Task: estimate the transition-state theory on ωB97M-V//r2SCAN+rVV10 result for the ligand transfer F* + Hacac → acac* + HF, which hands acac to a top Hf atom (originally bonded to 6 F) on HfF4(-111) (1.78 nm² cell) (remark: r2SCAN+rVV10 missed its lab check on barriers).
Answer: log10(k/s⁻¹) from the adsorbed state at 150 °C 2.6, log10(k/s⁻¹) from the adsorbed state at 250 °C 4.5 and log10(k/s⁻¹) from the adsorbed state at 350 °C 5.7

Q: What does r2SCAN on HSE06 geometries give for a substitutional selenium impurity at the nitrogen site in beta-silicon nitride (charge -2, spin 1/2, on the N site with 3 Si at a mean 1.74 Å, about C1 symmetry, nucleus: N with 3 Si at 1.71 to 1.79 Å, 1.79 Å from the atom with the most spin) (remark: this charge is never the stable one; in a test radical the isotropic part was over 25% off the all-electron value)?
A: The a_iso(¹⁴N) is 43.8 MHz and the dipolar hyperfine coupling T of ¹⁴N (A∥ = A_iso + 2T) is 3.02 MHz.

Q: What does r2SCAN meta-GGA give for interstitial B in amorphous Ru80P20 (largest-void insertion with ionic relaxation, mean of the per-site values) (remark: not checked against measurements; a learned potential made the glass; some hops end in hardly any well)?
A: The saddle-point solution energy of the lowest-barrier hop vs. bulk B is 0.52 eV.

Q: What does r2SCAN+rVV10//rev-vdW-DF2 give for CH3C(C)CH3/D0_23-ZrAl3(110) (Al-terminated) (remark: the same calculation in rev-vdW-DF2 missed its lab check)?
A: The formation energy relative to CH4(g) and H2(g) is 3.78 eV.

Q: What does DFT (PBEsol) give for zinc atoms randomly occupying aluminum lattice sites in cubic nickel monoaluminide (space group Pm-3m) (c = 25.0/100 per lattice site, or 50% relative to Al sites only)?
A: The density of states at the Fermi level is 0.48 states/(eV atom).

Q: What does PBE0-D3(BJ)//ωB97X-D3(BJ) give for the gas-phase ion-pair formation e⁻ + VH(OEt)3 → VH(OEt)2⁻ + OEt⁺ (rearranged) + e⁻ (remark: not checked against measurements)?
A: The minimum energy thermochemically required for the reaction at 0 K is 8.86 eV.

Task: estimate the rev-vdW-DF2 result for O-precovered Rh(211) (7.9 O per nm²) with adsorbed Rh(CH2CHCH2)3 (A = 1.78 nm²).
Answer: adsorbate net charge from Bader charge analysis 0.34 e, change in surface work function after adsorption -0.64 eV and highest adsorbate normal-mode frequency (harmonic approximation) 3104 cm⁻¹

Q: What does r2SCAN+rVV10 give for rock-salt Al0.67Sc0.33N co-doped with 2.08 at.% Ca and 2.08 at.% Ti (cation basis) (cell and ions relaxed to zero stress, single Al30Sc16TiCaN48 SQS cell) (remark: the same calculation in HSE06 missed its lab check)?
A: The calculated band-gap energy (counting any defect levels) is 1.26 eV.

Q: What does HSE06 on r2SCAN geometries give for an H atom (of a hydroxyl; nearest O at 1.019 and 1.59 Å; its O has In at 2.22 Å (which has 5 O), In at 2.23 Å (5 O), In at 2.23 Å (6 O)) at interstitial H (charge +1; as a hydroxyl; nearest metals Ga at 2.4 Å, In at 2.6 Å, In at 2.6 Å, In at 2.7 Å and In at 2.9 Å) in amorphous oxide of In and Ga in the atomic ratio 1:1 (remark: such values missed their lab check, which had only other elements; a learned potential made the glass)?
A: The ²H quadrupolar coupling constant (C_Q) is 0.150 MHz and the η (EFG) is 0.02.

Q: What does PBEsol on r2SCAN+rVV10 geometries give for a short-circuited Rh(111)/Hf0.5Zr0.5O2(111)/Rh(111) capacitor with the film in the ferroelectric Pca2_1 phase (6 cation planes thick, ordered alloy, fcc Rh strained to fit the film, abrupt single-domain model, polarization counted from cubic fluorite, with 1/2 H added for each outermost cation at its top interface, at the top electrode) (remark: the same calculation in r2SCAN+rVV10 missed its lab check; includes any change in the interface's bonding)?
A: The Φn(P away from electrode) − Φn(P toward electrode) is 0.00 eV.

Q: What does rev-vdW-DF2 give for SiH2I2 adsorbed on Si-terminated TaSi2(10-12) precovered with 9.2 Cl per nm² (1.53 nm² cell) (remark: this method missed its lab check on clean surfaces; the surface itself rearranges; the layer rearranges into a lower form than its reference; it may split as it lands; may include a further rebuilding of the surface; the layer is metastable)?
A: The binding energy to the surface (negative if bound) is -0.35 eV.

Task: estimate the G0W0@ωB97X-D3(BJ)//ωB97X-D3(BJ) result for gaseous ZnCl(hfac) (name: chloro(hexafluoroacetylacetonato)zinc) (remark: not checked against measurements).
Answer: BE of occupied level 2 (levels counted from the highest, degeneracies grouped) 11.4 eV, BE of occupied level 3 (levels counted from the highest, degeneracies grouped) 11.6 eV, BE of occupied level 4 (levels counted from the highest, degeneracies grouped) 11.9 eV, BE of occupied level 5 (levels counted from the highest, degeneracies grouped) 12.8 eV, BE of occupied level 6 (levels counted from the highest, degeneracies grouped) 13.3 eV and BE of occupied level 7 (levels counted from the highest, degeneracies grouped) 14.7 eV

Q: What does CCSD(T)//ωB97X-D3(BJ) give for the gas-phase ion-pair formation e⁻ + ZnEt2(AsH3) → ZnEt(AsH3)⁺ + C2H5⁻ + e⁻ (remark: not checked against measurements)?
A: The minimum energy thermochemically required for the reaction at 0 K is 8.55 eV.

Task: estimate the r2SCAN+rVV10 result for Gd-doped antipolar orthorhombic Pbca HfO2 with 6.25% Gd on the cation sites and 1.56% charge-compensating O vacancies on the O sites (Hf30Gd2O63 SQS supercell, one configuration, matched to the polar phase's (001) plane at -3% biaxial strain, own lowest-energy orientation).
Answer: Bader charge of Gd (average) 2.20 e, Bader charge of Hf (average) 2.72 e and Bader charge of O (average) -1.36 e

Task: estimate the rev-vdW-DF2//r2SCAN+rVV10 result for the etch step NF3(g) → F (on 1 Si) + NF2 (on 1 Si) (NF3 breaking its N-F bond) on bare Si(111), with adatoms and rest atoms (2×2) (1.54 nm² cell) (remark: not checked against measurements).
Answer: activation barrier relative to the adsorbed state 0.22 eV, apparent activation barrier relative to the separated reactants 0.03 eV, barrier height for the reverse reaction 4.72 eV and overall energy barrier (largest energy rise from any state to any later state) 0.22 eV

Q: What does optB88-vdW//rev-vdW-DF2 give for the reaction NiCp(NO)* → Ni(NO)* + (Cp)* on Ni/Si-terminated NiSi(111) precovered with 7.8 Ni per nm² (A = 1.16 nm²) (remark: the same calculation in rev-vdW-DF2 missed its lab check on clean surfaces' barriers)?
A: The transition-state energy relative to the adsorbed reactant is 0.47 eV and the transition-state energy referenced to the vapour-phase reactant is -2.74 eV.

Q: What does DFT (PBEsol) give for indium diffusion along the Σ5 (210)[001] symmetric tilt grain boundary in fcc iridium (remark: the same calculation in r2SCAN missed its lab check)?
A: The migration barrier of the In_Ir–V_Ir complex in the [001] direction is 2.87 eV, the migration barrier of the In_Ir–V_Ir complex in the [1-20] direction is 3.03 eV, the Em(In_i) along [001], interstitial or interstitialcy is 1.94 eV and the Em(In_i) along [1-20], interstitial or interstitialcy is 2.70 eV.

Task: estimate the DFT-LDA result for single-layer α-In2Se3-structured Al2Se2Te with atomic planes Se/Al/Se/Al/Te from the bottom up (reversed polarity (4-fold metal at top), cell clamped to the polar one (4-fold metal at bottom)) (remark: not checked against measurements; the gap closes away from the polar form, so it's sensitive to the k-mesh).
Answer: total energy referenced to the polar state 82.10 meV per 5-atom cell

Task: estimate the HSE06 hybrid DFT result for an N dangling bond (backed by two Ga and one Al) with added F near the interface of SiO2 on the polar faces of Al0.25Ga0.75N (1.1 Å into the Al0.25Ga0.75N from interface 2, the N face, (000-1), of Al0.25Ga0.75N against SiO2) (remark: one site in one model; the site was built around H, so may be tight; a lower structure may be missing; not checked against measurements).
Answer: Eb(F) at constant q = 0 (vs. free F atom, Eb > 0 means bound) 2.14 eV, F binding energy Eb (free-atom reference, EF at the Al0.25Ga0.75N VBM, positive = bound) 2.14 eV and fluorine binding energy referenced to the isolated atom (Fermi energy at the center of the Al0.25Ga0.75N bandgap, positive if favorable) 2.03 eV

Q: What does DFT (PBEsol) give for layered hexagonal (held flat) AlN with Mg on 8.33% of the cation sites and Si on 8.33% of the cation sites (clamped to the wurtzite phase's (0001) plane at -3% biaxial strain, one quasi-random Al40Mg4Si4N48 cell) (remark: not checked against measurements)?
A: The energy above the wurtzite film is 627.4 meV per formula unit.

Q: What does rev-vdW-DF2 give for an ordered monolayer of the phosphonic acid C11H25O4P (R-PO(OH)2 → RPO3H* + ½ H2, R = 11-hydroxyundecyl) on clean Au(111) (grafting density 4.58 molecules/nm², 1 per simulation cell) (remark: this kind of calculation missed its lab check; without the herringbone reconstruction)?
A: The d_SAM (top uncoated-surface atom to top adsorbate atom, excl. H) is 15.0 angstrom.

Task: estimate the HSE06 on r2SCAN geometries result for a Ga atom (neighbours O at 1.87, 1.94, 1.98 and 2.08 Å; H at 1.65 Å; nearest metal Ga at 2.98 Å; 1.65 Å from the defect) at an O vacancy holding one H (charge 0; as H on metal; the missing O was bonded to 3 Ga; nearest metals Ga at 1.8 Å, Ga at 1.9 Å, Ga at 2.5 Å, Ga at 3.0 Å and Zn at 3.0 Å) in amorphous Ga-Zn oxide (Ga:Zn = 5:1) (remark: a learned potential made the glass; this form is never the stable one in HSE06).
Answer: spin-up minus spin-down s-electron count in the atomic PAW sphere 0.023 electrons, p-electron spin moment of the atom within its PAW sphere 0.021 electrons and on-site d spin population (PAW sphere) 0.005 electrons

Task: estimate the ωB97M-V/SMD//B3LYP-D4 result for the breaking of the Al-As bond in a cluster model of AlAs, AlCl2(H2O)-AsH2, on reaction with H3PO4 in the aqueous phase (3 additional explicit H₂O, etchant at 1 mol L⁻¹, path starting with binding of the new group at the metal center) (remark: this method missed its lab check; includes the metal's uptake of water; the metal may hold too few waters).
Answer: free energy of the product complex with respect to the isolated reactants at 25 °C -115.1 kJ mol⁻¹

Q: What does r2SCAN meta-GGA give for vacancy-compensated Mg-doped Pca2₁ ZrO2, Mg on 6.25% of cation sites and vacancies on 3.12% of O sites (biaxially strained (+2%) (001) film, single Zr30Mg2O62 SQS, coherent polarization reversal by exchange of the polar and nonpolar spacer layers) (remark: the same calculation in r2SCAN+rVV10 missed its lab check; real films switch at far lower fields)?
A: The Ec (intrinsic, max. path slope, forward) is 42.0 MV/cm and the intrinsic Ec from the steepest slope of the path (backward) is 18.8 MV/cm.

Q: What does G0W0@ωB97X-D3(BJ)//ωB97X-D3(BJ) give for gaseous Mo(MeCp)(CO)2 (name: dicarbonyl(methylcyclopentadienyl)molybdenum) (remark: not checked against measurements)?
A: The BE of occupied level 19 (levels counted from the highest, degeneracies grouped) is 17.9 eV, the BE of occupied level 20 (levels counted from the highest, degeneracies grouped) is 18.0 eV, the BE of occupied level 21 (levels counted from the highest, degeneracies grouped) is 18.0 eV, the BE of occupied level 22 (levels counted from the highest, degeneracies grouped) is 18.4 eV, the BE of occupied level 23 (levels counted from the highest, degeneracies grouped) is 21.8 eV and the BE of occupied level 24 (levels counted from the highest, degeneracies grouped) is 22.8 eV.

Task: estimate the HISS result for oxygen vacancy near the interface of (0001)-oriented GaN with HfO2 (0.8 Å into the amorphous HfO2 from interface 1, the Ga face, (0001), of GaN against HfO2, total charge +2, reaction: H in the O vacancy + H on a nearby anion → the vacancy + H2) (remark: one path at one site in one model; may include a change elsewhere in the stack; not checked against measurements).
Answer: backward barrier 0.43 eV

Q: What does r2SCAN+rVV10 give for one Sr atom on free-standing monolayer 1H-MoS2 with O in place of one S of the upper face (where it lands from below) (remark: this method missed its lab check)?
A: The z coordinate relative to the sheet's mid-plane is -3.58 angstrom.

Task: estimate the r2SCAN meta-GGA result for Bi on N's site in WN (space group Pm-3m) (remark: not checked against measurements).
Answer: heat of solution of bismuth (references: bulk Bi, N2) 9.84 eV

Task: estimate the r2SCAN on HSE06 geometries result for a pair made of a substitutional zinc impurity at the aluminum site and a substitutional magnesium impurity at the aluminum site in w-aluminum nitride (charge -1, spin 1/2, about Cs symmetry, nucleus: Mg with 4 N at 2.00 to 2.07 Å, part of the defect, 2.05 Å from the atom with the most spin) (remark: the isotropic part lacks core polarization).
Answer: isotropic HFCC of magnesium-25 3.53 MHz and anisotropic ²⁵Mg hyperfine coupling constant b (A∥ = a + 2b) -0.83 MHz

Q: What does r2SCAN meta-GGA give for Mg_Hf at the (111) CTB with a cation twin plane in cubic hafnium nitride (space group Fm-3m)?
A: The Q_Bader(Mg), site nearest the fault plane is 1.72 e, the nearest-neighbour distance of Mg at the site closest to the fault plane is 2.322 angstrom, the net atomic charge of Mg from Bader analysis, far from the fault is 1.73 e, the shortest bond length of Mg in the bulk-like region away from the fault is 2.235 angstrom and the relaxation volume far from the fault is -2.3 Å3.

Task: estimate the DFT (PBEsol) result for Fe ad-cluster of 3 atoms on Ti(0001) (minimum-energy configuration found, non-reacted with the surface) (remark: the same calculation in r2SCAN+rVV10 missed its lab check; rests on an intact structure that is metastable against reacting with the surface; the program warned about an electronic state; the slab's magnetism may be an artefact; its magnetic state differs between methods).
Answer: formation energy per atom relative to the bulk metal 0.40 eV and Eb = (E_slab + n E_atom − E_cluster/slab)/n 5.26 eV

Q: What does r2SCAN-D4/SMD//B3LYP-D4 with no outer waters give for the aqueous conversion of [Fe(C6H4O2)(OH)(H2O)2]⁻ (distorted trigonal bipyramidal, quintet, ligand bound by 2 phenolic O) to [Fe(C6H4O2)(OH)(H2O)]⁻ (tetrahedral, quintet, ligand bound by 2 phenolic O) (balanced by liquid water; ligand, in any protonation state: catecholate) (remark: not checked against measurements)?
A: The ΔG°(25 °C) is -2.2 kJ mol⁻¹.